Simulation summary

Pb2GaNbO6 (lead gallium niobium oxide) [Cm]
functional: r2SCAN
average electron effective mass: 2.16 m_0

P-AuBr
functional: r2SCAN+D4
average electron effective mass: 0.68 m_0

Ra2ZnN2 (radium zinc nitride) [I4/mmm]
functional: HSE06 with spin-orbit coupling where it matters
average electron effective mass: 0.32 m_0

CsZnScSe3 [Cmcm]
functional: r2SCAN
average electron effective mass: 1.10 m_0

MnVTe2 (manganese vanadium telluride) [P-3m1]
functional: r2SCAN+rVV10
average electron effective mass: 1.53 m_0

stannite Cu2CdSnS4 [I-42m]
functional: r2SCAN
average electron effective mass: 0.10 m_0

SrCeO3 [Pnma]
functional: r2SCAN
remark: or more
average electron effective mass: 50.00 m_0

K3TlF4 (potassium thallium fluoride) [R3m]
functional: r2SCAN
average electron effective mass: 0.75 m_0

BiScO2Br2 [Pmma]
functional: r2SCAN+rVV10
average electron effective mass: 0.77 m_0

Y2CI2 [R-3m]
functional: r2SCAN+rVV10
average electron effective mass: 0.54 m_0

LiBiO2 [Pmn21]
functional: r2SCAN
average electron effective mass: 0.35 m_0

corderoite (Hg3S2Cl2)
functional: r2SCAN+rVV10
average electron effective mass: 0.37 m_0

W3Se4S2 [P-6m2]
functional: r2SCAN
average electron effective mass: 0.45 m_0

Li2SrSiS4 [I-42m]
functional: r2SCAN
average electron effective mass: 0.46 m_0

ordered In0.5Ga0.5Br [Pmma]
functional: r2SCAN
average electron effective mass: 0.26 m_0

TlSbS2 [R-3m]
functional: r2SCAN
average electron effective mass: 0.20 m_0

HgAu2I4 (mercury gold iodide) [C222]
functional: r2SCAN+rVV10
average electron effective mass: 0.37 m_0

SiPCl [P-3m1]
functional: r2SCAN+rVV10
average electron effective mass: 0.34 m_0

KSn2Br5 (potassium tin bromide) [I4/mcm]
functional: r2SCAN
average electron effective mass: 0.45 m_0

Sr2FeO3 (strontium iron oxide) [Immm]
functional: r2SCAN
average electron effective mass: 0.71 m_0

BaO (barium oxide) [Cmcm]
functional: r2SCAN
average electron effective mass: 0.59 m_0
measured: BaO (phase not stated): electron mass = 0.59 m_e (600 K, Hall mobility)

Mg5Sb2Te2 [R-3m]
functional: r2SCAN
average electron effective mass: 0.29 m_0

In2TeSe2 [Cc]
functional: r2SCAN+rVV10
average electron effective mass: 0.15 m_0

SrPb3GeSe5 [Cm]
functional: r2SCAN+rVV10
average electron effective mass: 0.30 m_0

ThPI [Pmmn]
functional: r2SCAN+D4
average electron effective mass: 1.53 m_0

YCuSeS [P3m1]
functional: r2SCAN
average electron effective mass: 0.93 m_0

Mg3N2 [P-3m1]
functional: r2SCAN
average electron effective mass: 0.22 m_0

InSeBr [R3m]
functional: r2SCAN
average electron effective mass: 0.43 m_0

LuSI [Pmmn]
functional: r2SCAN+D4
average electron effective mass: 0.72 m_0

NiAs-type MnSe
functional: r2SCAN+rVV10
average electron effective mass: 0.84 m_0

TlInSe2 [I4/mcm]
functional: r2SCAN
average electron effective mass: 0.44 m_0

CdI2 (cadmium iodide) [P4_2/nmc]
functional: r2SCAN
average electron effective mass: 0.28 m_0